Computed values

crystal & symmetry & system & theory & remark & ZPE-uncorrected E$_{bind}$(P_i–vacancy) with attraction taken as positive [eV] & E$_{b}$(P–vacancy) for interstitial P (positive = bound, incl. r²SCAN ZPE) [eV] \\
\hline
CoSi2 & Fm-3m & P trapped at a vacancy of Co, P next to 8 Si & PBEsol on rescaled r2SCAN geometries & not checked against measurements & 1.66 & 1.67 \\
Ru$_{2}$Al$_{3}$ & I4/mmm & V_Al–P complex, the lowest of the inequivalent Al sites, P next to 5 Ru and 5 Al & PBEsol on rescaled r2SCAN geometries & not checked against measurements & 5.89 & 5.91 \\